Simulation summary

TiRh5Zn4 (P4/mmm) by r2SCAN meta-GGA → absorption of a small sphere in water (400 to 700 nm) 14 μm²/μm³, absorption of a small sphere in water (700 to 1350 nm) 6.7 μm²/μm³
tetragonal CaZrAs (No. 139) by r2SCAN meta-GGA → absorption of a small sphere in water (400 to 700 nm) 18 μm²/μm³, absorption of a small sphere in water (700 to 1350 nm) 9.1 μm²/μm³
Hf4C2BiSb (P-6m2) by r2SCAN meta-GGA → absorption of a small sphere in water (400 to 700 nm) 18 μm²/μm³, absorption of a small sphere in water (700 to 1350 nm) 5.5 μm²/μm³
CaPd2GaGe (P4/nmm) by r2SCAN meta-GGA → absorption of a small sphere in water (400 to 700 nm) 37 μm²/μm³, absorption of a small sphere in water (700 to 1350 nm) 3.9 μm²/μm³